First-principles data

According to HSE06, Ni₂PdSe₂ in I4/mmm has a calculated band gap of 0.00 eV.
At the r2SCAN level, Sr₂Ag₁₇ in R3̄m shows a calculated band gap of 0.00 eV.